Calculated properties

r2SCAN+D3(BJ)-ATM gives Cu3Se2 (P-421m) (+2% biaxial strain in the (001) plane, other dimensions held) a N(E) within ~0.2 eV of E_F of 0.855 states/eV per atom.
r²SCAN gives Bi7As3 (Cm) (remark: doubtful) a N(E) within ~0.2 eV of E_F of 0.107 states/eV per atom.
GGA-PBEsol gives TaNbMo3 (Cm) (+2% uniaxial strain parallel to [010]) a N(E) within ~0.2 eV of E_F of 0.546 states/eV per atom, an E_strain of 6.369 meV atom⁻¹ and a stress along the uniaxial loading direction (positive for tension) of 6.503 GPa.
r²SCAN predicts that Ta3NiSi4 (Pm) has a N(E) within ~0.2 eV of E_F of 0.409 states/eV per atom.
WC gives HfNbTi2Si4 (Pmmm) a N(E) within ~0.2 eV of E_F of 0.549 states/eV per atom.
GGA-PBE predicts that B27 TiSi (pressure: 10 GPa) has a N(E) within ~0.2 eV of E_F of 0.284 states/eV per atom.
GGA-PBEsol predicts that eta-Fe2C (+1.5% biaxial strain parallel to (100)) has a N(E) within ~0.2 eV of E_F of 0.811 states/eV per atom, a spin polarization around the Fermi energy of -52.85 %, a maximum local spin moment of 1.641 μ_B and an average in-plane stress (σ_xx + σ_yy)/2 (tensile > 0) of 4.581 GPa.
GGA-PBEsol predicts that Fe2Si (P63/mmc) has a N(E) within ~0.2 eV of E_F of 0.966 states/eV per atom, a spin polarization around the Fermi energy of -40.63 % and a maximum local spin moment of 2.045 μ_B.
GGA-PBEsol gives HfTi2TaSi4 (Pmmm) a N(E) within ~0.2 eV of E_F of 0.574 states/eV per atom.
GGA-PBEsol predicts that Pt4TiSi3 (Pm) (-2.4% biaxial strain parallel to (010)) has a N(E) within ~0.2 eV of E_F of 0.392 states/eV per atom, an E_strain of 3.720 meV atom⁻¹ and an average in-plane stress (σ_xx + σ_yy)/2 (tensile > 0) of -1.552 GPa.
SCAN gives Ga2NP (P3m1) a N(E) within ~0.2 eV of E_F of 0.069 states/eV per atom.
optB88-vdW gives NiAs-type MoN a N(E) within ~0.2 eV of E_F of 0.475 states/eV per atom and a mean Fermi velocity ⟨v_F⟩ of 6.971 10⁵ m/s.